Simulation summary

a pair of neutral He and Cl atoms in vacuum (lowest electronic state found) was studied in scalar-relativistic r2SCAN, where its energy of the HOMO with the atoms 0.05 Å apart equals -2.43 eV, its energy of the HOMO with the atoms 0.07 Å apart equals -2.42 eV, its energy of the HOMO with the atoms 0.1 Å apart equals -2.41 eV, its energy of the HOMO with the atoms 0.125 Å apart equals -2.42 eV, its energy of the HOMO with the atoms 0.15 Å apart equals -2.43 eV and its energy of the HOMO with the atoms 0.2 Å apart equals -2.34 eV.
Within scalar-relativistic r2SCAN, a pair of neutral Ne and I atoms in vacuum (lowest electronic state found) is found to have an energy of the HOMO with the atoms 1.8 Å apart of -5.51 eV, an energy of the HOMO with the atoms 2 Å apart of -6.49 eV, an energy of the HOMO with the atoms 2.2 Å apart of -6.70 eV, an energy of the HOMO with the atoms 2.4 Å apart of -6.80 eV, an energy of the HOMO with the atoms 2.6 Å apart of -6.87 eV and an energy of the HOMO with the atoms 2.8 Å apart of -6.92 eV.
a pair of neutral Sr and Cd atoms in vacuum (lowest electronic state found) was studied in scalar-relativistic r2SCAN, where its energy of the HOMO with the atoms 3.5 Å apart equals -3.39 eV.
a pair of neutral Se and Cs atoms in vacuum (lowest electronic state found) was studied in scalar-relativistic r2SCAN, where its energy of the HOMO with the atoms 0.7 Å apart equals -3.77 eV, its energy of the HOMO with the atoms 0.8 Å apart equals -2.96 eV, its energy of the HOMO with the atoms 0.9 Å apart equals -2.66 eV, its energy of the HOMO with the atoms 1 Å apart equals -2.35 eV, its energy of the HOMO with the atoms 1.1 Å apart equals -2.01 eV and its energy of the HOMO with the atoms 1.2 Å apart equals -1.71 eV.